Calculated properties

r2SCAN meta-GGA run on amorphous SiO2/HfO2 with an oxide layer of 50% Ba and 50% Zr (remark: a learned potential made the glass) finished: added stack thickness Δt = 2.87 Å, formation energy per cation from the crystalline oxide = -0.715 eV